r2SCAN run on Ca6Cu2Sn7 (space group C2/m) finished: magnetic moment per atom = 0.0 μ_B/atom
r²SCANh run on CuCoO3 (space group R32) finished: magnetic moment per atom = 0.4 μ_B/atom
r2SCAN run on Na3Tl2Pb2F9 (space group C2/m) finished: magnetic moment per atom = 0.0 μ_B/atom
r²SCANh run on CaCdO2 (space group I41/amd) finished: magnetic moment per atom = 0.0 μ_B/atom
PBE run on LiNi2Si (space group Fm-3m) finished: magnetic moment per atom = 0.0 μ_B/atom
r2SCAN run on Sr2Rh (space group Fm-3m) finished: magnetic moment per atom = 0.0 μ_B/atom
PBE run on CsZnAlTe3 (space group C2221) finished: magnetic moment per atom = 0.0 μ_B/atom
r2SCAN run on Pt2CdZn3 (space group Cmmm) finished: magnetic moment per atom = 0.0 μ_B/atom
PBE run on YAlO (space group P4/nmm) finished: magnetic moment per atom = 0.0 μ_B/atom
r²SCAN+U run on Mn2ScO4F (space group R-3m) finished: magnetic moment per atom = 0.0 μ_B/atom
r²SCAN+U+rVV10 run on MnMo2I8 (space group C2/m) (remark: the magnetic order is undecided) finished: magnetic moment per atom = 0.0 μ_B/atom
r²SCAN+U run on FeCrVO7 (space group Cc) finished: magnetic moment per atom = 0.0 μ_B/atom